First-principles data

formula  symmetry  functional  remark  net spin moment [μ_B/atom]
orthorhombic MnAuZn  Pnma  DFT (r2SCAN)  -  1.40
trigonal Li₂Mg₃CuAs₃  P3m1  DFT (r2SCAN)  -  0.00
rhombohedral Rb₂CuInBr₆  R3  r²SCAN+rVV10  -  0.00
Ti5V2Re  I4/mmm  DFT (r2SCAN)  -  0.00
orthorhombic La₂O₂(CN₂)  Fmmm  r²SCAN+rVV10  -  0.00
tetragonal Cs₂Cu₂F₉  P4/mmm  DFT (r2SCAN)  -  0.08
orthorhombic BaSO₄  Imma  hybrid DFT (HSE06)  -  0.00
MgB2O4  I-4  r²SCAN+U  -  0.00
tetragonal Ni₂BeBi  P4/nmm  r²SCAN+rVV10  -  0.00
Ar4CsKSe  P-6m2  DFT (r2SCAN)  -  0.00
orthorhombic RbAuO₂  Pmn2₁  r²SCANh  -  0.00
tetragonal (XeF₅)(BF₄)  P4/n  r²SCAN+D4  -  0.00
B19 MoPt  -  DFT (r2SCAN)  -  0.00
FeMoO4  I41md  r²SCAN+U  -  0.00
Ti2CBr2  R-3m  r²SCAN+D3  -  0.00
CH3NH3Br2  P-1  r²SCAN+D4  -  0.00
hexagonal HfReP  P6̄2m  DFT (r2SCAN)  -  0.00
cubic Cs₂HgMnF₆  Fm3̄m  r²SCAN+U  -  0.00
monoclinic NaCu₄S₄  C2/m  DFT (r2SCAN)  -  0.00
cubic Bi₂Ru₂O₇  Fd3̄m  DFT (r2SCAN)  -  0.00
KCo2F6  F-43m  hybrid DFT (HSE06)  -  0.00
LiCdInF6  R3  DFT (r2SCAN)  -  0.00
tetragonal NiRh₂Ir  I4̄m2  DFT (PBEsol)  -  0.11
monoclinic TaAs₂  C2/m  DFT (PBE)  -  0.00
trigonal NaLaEuH₆  P3  DFT (r2SCAN)  -  0.78
CdSe  P4/nmm  HSEsol  -  0.00
monoclinic RbTl₃PbS₃  P2₁/m  r²SCAN+rVV10  -  0.00
rhombohedral Nd₃CNCl₂  R3m  r²SCAN+rVV10  4f moments left out  0.00
rhombohedral LiMoF₆  R3̄  DFT (r2SCAN)  the magnetic order is undecided  0.12
orthorhombic Cs₂CoO₃  Cmcm  DFT (PBE)  -  0.00
tetragonal LiLuSi₂N₄  I4̄  DFT (r2SCAN)  -  0.00
CsCl-type VRu  -  DFT (r2SCAN)  -  0.40